compound; symmetry; case; theory; remark; result
NbC; P63/mmc; on the lattice of NbN; MS2; -; density of states within about 0.2 eV of the Fermi energy 0.552 states/eV per atom
SiC; P-6m2; -; r2SCAN+D3(BJ); -; "density of states within about 0.2 eV of the Fermi energy 0.262 states/eV per atom; Fermi velocity averaged over the Fermi surface 11.45 10⁵ m/s; total energy with respect to the P63mc structure (form 1) 1452 meV/atom"
Ag2PbGeO4; P-3m1; at 4 GPa; PBE; -; density of states within about 0.2 eV of the Fermi energy 0.412 states/eV per atom
PdNiGe2; Pmn2_1; under uniaxial strain of +1% in the [100] direction, other dimensions fixed; PBEsol; -; "density of states within about 0.2 eV of the Fermi energy 0.267 states/eV per atom; E(ε) − E(0) 0.638 meV/atom; uniaxial stress (tension positive) 1.622 GPa"
LaLi; Pm-3m; fixed LaMg cell; PBEsol; -; "density of states within about 0.2 eV of the Fermi energy 1.696 states/eV per atom; Fermi velocity averaged over the Fermi surface 3.284 10⁵ m/s"
WN; P6_3/mmc; -; PBEsol; -; "density of states within about 0.2 eV of the Fermi energy 0.391 states/eV per atom; Fermi velocity averaged over the Fermi surface 8.143 10⁵ m/s"
TaWO4; P-6m2; -; PBE; -; density of states within about 0.2 eV of the Fermi energy 0.506 states/eV per atom
Zn3As2; Pn-3m; at 3 GPa; PBE; doubtful; density of states within about 0.2 eV of the Fermi energy 0.154 states/eV per atom